LDA gives monoclinic (P21/c) Hf$_{0.5}$Zr$_{0.5}$O$_2$ where Y occupies 12.5% of the cation sites and F occupies 6.25% of the anion sites (unstressed, disorder represented by a single Hf$_{14}$Zr$_{14}$Y$_4$O$_{60}$F$_4$ quasirandom cell) (remark: not checked against measurements) a mean high-frequency relative permittivity of 4.87. r2SCAN (VASP) gives Cu interstitial at the (111) coherent twin boundary in BP (F$\bar{4}$3m, #216) (rotation-type twin boundary, +1 charge state, with respect to its preferred bulk site on the energetically favored side of the polar interface) (remark: not checked against measurements; uncertain by about 0.005 eV from the potential step across the fault) an E$_{site}$ (4.9 Å from the fault midplane toward the anion face, neighbors: 4 P + 6 B) of 0.813 eV, an E$_{site}$ (7.5 Å from the fault midplane toward the anion face, neighbors: 4 P + 6 B) of 0.815 eV and a relative energy of the site coordinated by 4 B, 8.2 Å from the fault centre towards the anion-terminated face of 0.001 eV.